DFT results

formula	space group	theory	result
Bi1 Cu3 Se4	I-42m, tetragonal	r2SCAN+rVV10	bulk modulus 67 GPa
Ga4AsP3	P-43m	ensemble Monte Carlo (on r2SCAN's valleys corrected by HSE06)	maximum drift velocity of electrons 0.89 10⁷ cm/s; field at which electrons reach 90% of their maximum velocity 39 kV/cm; electron mobility along the field by Monte Carlo 600 cm²/(V s); mean energy of electrons at 100 kV/cm 0.179 eV; mean velocity of electrons over their first 50 nm at 100 kV/cm 0.92 10⁷ cm/s; drift velocity of electrons at 100 kV/cm 0.80 10⁷ cm/s